Simulation summary

crystal; space group; method; remark; mean electron mass [electron masses]
CsNbCl₆; R3̄m, no. 166; PBEsol; -; 1.03
LiTaNb₂O₈; Cm, no. 8; optB86b-vdW; doubtful; 2.60
Na₂HfZr₃N₆; Cm, no. 8; r²SCAN; doubtful; 0.73
AcLuSe₃; Cmcm, no. 63; HISS; -; 0.45
MgCdZn₂Te₂S₂; P2, no. 3; r²SCAN+D3(BJ); -; 0.18
YGa₄AlP₆; P3m1, no. 156; r²SCAN; doubtful; 1.05
KLiHgTe₂; I4̄m2, no. 119; N12-SX; -; 0.14
SrV₂O₆; C2/m, no. 12; r²SCAN+D3(BJ); doubtful; 1.97
NaZrPO₅; C2/c, no. 15; r²SCAN+D3(BJ); -; 1.43
Cs₂NaAlBr₅F; I4mm, no. 107; HSE06; -; 0.36
KCa₂InCl₆; R3, no. 146; PBEsol; -; 0.73
BeZnTeSe; Cc, no. 9; PBEsol+D3; doubtful; 0.15
KGaO₂; P3̄m1, no. 164; mBJ; -; 0.42
Cs₄Zn₂SnSi; Amm2, no. 38; MS-B86bl; -; 0.51
Cd3HgS3Se; Pm; r²SCAN; -; 0.10
LiSiNO; R3m, no. 160; TASK; -; 0.47
Sr₂SiO₄; I4/mmm, no. 139; mBJ; -; 0.62
Mg3Hf2TiIr3Al3; Imm2; r²SCAN; doubtful; 1.48
CaZnO₂; P4̄m2, no. 115; r²SCAN; -; 0.29
Cu₃VS₃Se; R3m, no. 160; r²SCAN+SOC; -; 1.76
NaInS2; I-42d; TM; doubtful: it relaxed to a cell whose proportions differ from the given one's by over 8%; 0.27
LuScV₂O₈; I4̄, no. 82; r²SCAN; doubtful; 2.88
In₃Y₂SbTe₆; Cm, no. 8; LDA; doubtful: the gap is so narrow that the bands may be inverted; 0.34
Cs₂BrClF₄; P2/m, no. 10; LDA; -; 3.19